Al2Ga3N2Sb3(010) in #8, 7.7 Å film; r2SCAN; ionization potential: 4.95 eV
ordered Sn0.5Ge0.5 in #160, neutral V_Ge center (site 1 of 4), 32-atom cell; rSCAN; density of states within about 0.4 eV of the Fermi level: 0.165 states/eV per atom
monoclinic tungsten diphosphide, vanadium at the W position, 1 in 12; PBEsol; substitution energy: -0.84 eV
LaSc2Al2 in P4/mbm; PBEsol; energy of formation: -0.32 eV per atom
AgHS in #12, neutral V_H center, 24-atom cell, from the pure elements; r2SCAN; defect formation energy: 0.96 eV
Au2Cs4AsSb in #38, neutral As_Sb center, 32-atom cell, from the pure elements; PET-MAD-S 1.6 (machine-learned potential); defect formation energy: 0.16 eV
HfPd5Zn in P4/mmm, neutral Zn-on-Hf antisite, 28-atom cell; PBEsol; density of states within about 0.4 eV of the Fermi level: 0.664 states/eV per atom
Sn6B3O9BrCl2 in #146; LAK; volume: 19.5 Å³ per atom